First-principles data

| Formula | Symmetry | Method | Result |
|---|---|---|---|
| Ca2Cu2ZrS5 | C2/m | r²SCAN | hydrostatic pressure coefficient of the energy gap -40.0 meV/GPa; computed band-gap deformation potential dE_g/d ln V 2.41 eV; computed change in the smallest direct energy gap per unit volumetric strain 1.46 eV; bulk modulus B 60.4 GPa |
| Sn3IrRh2Mg3 | P-62m, No. 189 | r²SCAN | average imaginary part of the interband relative permittivity (800–2500 nm) 32 |